{"compound": "Ag2ZnSiO4", "space_group": "No. 7", "method": "r2SCAN", "O 2p orbital occupancy per atom": 5.2, "centroid of the occupied O 2p PDOS (E_VBM = 0) [eV]": -3.51}